2H-WS2 (P63/mmc) with Mn on 4.17% of the W sites (7.7×10²⁰ cm⁻³), bulk layered crystal, periodic array of neutral dopants, at the undoped r2SCAN+rVV10 lattice, site symmetry mm2, no spin-orbit coupling by LAK on r2SCAN+rVV10 geometries (remark: not checked against measurements; another form is close in energy, and other methods may prefer it; the valence band edge is ill-defined) → mean energy of the minority-spin Mn d level in the conduction band (above the valence band edge) 1.66 eV, bottom of the minority-spin Mn d level in the conduction band (above the valence band edge) 1.06 eV, top of the minority-spin Mn d level in the conduction band (above the valence band edge) 2.07 eV, filling of the minority-spin Mn d level in the conduction band 0.0 %, share on Mn of the minority-spin Mn d level in the conduction band 48 %